Simulation summary

We ran vdW-DF3-opt2 on VPdPt in No. 47 (periodic 1/1 multilayer) and found that its electronic DOS in a window of about ±0.4 eV centered on the Fermi energy is 0.789 states/eV per atom.

We ran DFT-PBEsol on VWO4 in No. 11 (periodic 4/4 multilayer) (remark: doubtful: the cells may differ in a second way, such as a distortion that only some of them made, so their differences needn't come from the stated change) and found that its electronic DOS in a window of about ±0.4 eV centered on the Fermi energy is 0.401 states/eV per atom.

When A15 V3Pd is calculated with GAM, the electronic DOS in a window of about ±0.4 eV centered on the Fermi energy is 1.450 states/eV per atom.

We ran DFT (r2SCAN) on ordered CoTe0.5Se0.5S in No. 4 (periodic 2/2 multilayer) (remark: doubtful: the cells may be in different spin or electronic states, so their differences needn't come from the stated change) and found that its electronic DOS in a window of about ±0.4 eV centered on the Fermi energy is 0.763 states/eV per atom.

When CrNi4 in I4/m is calculated with DFT (LDA), the electronic DOS in a window of about ±0.4 eV centered on the Fermi energy is 1.348 states/eV per atom.

When HfVSe2S2 in P3m1 (4 + 4 superlattice) is calculated with rVV10+SOC, the electronic DOS in a window of about ±0.4 eV centered on the Fermi energy is 0.479 states/eV per atom, the highest spin magnetic moment among all atomic sites is 1.227 μB and the maximum absolute local orbital moment is 0.021 μB.

We ran rVV10 on ordered CdTe0.5S0.5Se2 in No. 12 (periodic 1/1 multilayer) and found that its electronic DOS in a window of about ±0.4 eV centered on the Fermi energy is 0.199 states/eV per atom.

We ran r2SCAN+D3(BJ)+SOC on 1T-PdSe2 in P-3m1 and found that its electronic DOS in a window of about ±0.4 eV centered on the Fermi energy is 0.374 states/eV per atom.

When B1 indium(III) nitride is calculated with rev-vdW-DF2, the electronic DOS in a window of about ±0.4 eV centered on the Fermi energy is 0.197 states/eV per atom.

When PdTeSe in No. 156 (periodic 1/1 multilayer) is calculated with HSEsol, the electronic DOS in a window of about ±0.4 eV centered on the Fermi energy is 0.344 states/eV per atom.

We ran HSE12s on LaYIr2AlGa2 in No. 8 (periodic 1/1 multilayer) and found that its electronic DOS in a window of about ±0.4 eV centered on the Fermi energy is 0.422 states/eV per atom.

When Hf2ZrScNb4 in Cmm2 (1 + 1 superlattice) is calculated with SCAN, the electronic DOS in a window of about ±0.4 eV centered on the Fermi energy is 1.418 states/eV per atom.